DFT results

Crystal; Symmetry; Theory; Computed min. direct gap [eV]
RbAuSe2; P4/mbm; HSE06; 2.12
CsInBiSb; No. 67; HSE06; 1.32